Compound; Space group; Case; Theory; Remark; Result
TiSi2; Fddd; interstitial Zn; DFT-r2SCAN; not checked against measurements; solution energy of Zn relative to bulk Zn 2.70 eV
amorphous InGaZnO₄ quenched at 3 K/ps; -; "O atom (bonded to 2 Ga and 1 Zn; 3.78 Å from the defect) at an O vacancy (charge +2; the missing O was bonded to 1 In, 1 Ga and 2 Zn; nearest metals Ga at 1.9 Å, In at 2.1 Å, Zn at 2.5 Å, Zn at 2.5 Å and In at 3.7 Å)"; DFT-r2SCAN; "such values missed their lab check; a learned potential made the glass"; "electric quadrupole coupling constant C_Q of the O-17 nucleus 5.50 MHz; EFG asymmetry parameter η 0.59"
amorphous Si₃N₄ film surface with NH₂ and NH site densities of 4.3 and 4.3 nm⁻², respectively; -; reaction N-H* + Si(nBu)(OH)3 → N-Si(nBu)(OH)2* + H2O (Si(nBu)(OH)3 = butyltrihydroxysilane), 1.16 nm² cell; rev-vdW-DF2//r2SCAN+rVV10; "r2SCAN+rVV10 missed its lab check on barriers; its edge-sharing tetrahedra may be unusually reactive; one patch of a glass that a learned potential made; the slab has a lower form"; "barrier height measured from the adsorbed state 1.49 eV; transition-state energy referenced to the reactants at infinite separation 0.18 eV"
oxygen interstitial defect in amorphous In-Ga-Zn oxide of metal composition In:Ga:Zn = 3:2:1; -; at a site where it rests at charge 0 as a peroxide ion, with O bonded to In at 2.11 Å, In at 2.34 Å, In at 2.56 Å, and O bonded to In at 2.17 Å, In at 2.26 Å, In at 2.31 Å, Fermi level at the conduction band minimum, against ½O2; DD-PBE0; "a learned potential made the glass; not checked against measurements, and a related check on crystals missed; one site in one model; includes a lasting rearrangement of the glass"; ΔE_f (charge -2) -1.58 eV
gas-phase dissociation GeH3(tBu)⁺ → GeH2(tBu) + H⁺; -; -; ωB97M-V//ωB97X-D3(BJ); not checked against measurements; dissociation energy D_0 8.35 eV
N₂H₄ adsorbed on Ru(0001) already carrying 9.8 O adatoms per square nanometre; -; 1.02 nm² cell; rev-vdW-DF2; -; "Bader net charge Q_ads 0.31 e; ΔΦ_ads -1.50 eV; highest harmonic vibrational frequency of the adsorbate 3372 cm-1"
hafnium silicide (HfSi₂); Cmcm; Hf–vacancy pair on the Si sublattice; r2SCAN + transition-state theory with r2SCAN vibrations; this method missed its lab check on diffusion in compounds; lg D of the migrating defect in the [010] direction (b axis), D in cm² s⁻¹, 300 °C -21.5
rupture of the Ti–N linkage of Ti(OH)₃-NHTi(OH)₃, a molecular model of the oxidised titanium nitride surface, by the Cl⁻ anion in aqueous medium; -; 3 further explicit waters, etchant at 1 mol/L, a path on which the metal first binds the new group; ωB97M-V/SMD//B3LYP-D4; "this method missed its lab check; a lower path may exist; the metal has fewer neighbors than in many solids, so may react far more easily than its film; the metal may hold too few waters; ωB97M-V's barriers on metals are below measured ones; forms with a further bridge, which can be much lower, were left out"; "ΔG‡ at 25 °C (maximum rise in G from the reactants or any prior minimum) 116.0 kJ/mol; log10 k (Eyring, per bond, k in s⁻¹, 25 °C, 1 M etchant) -7.5"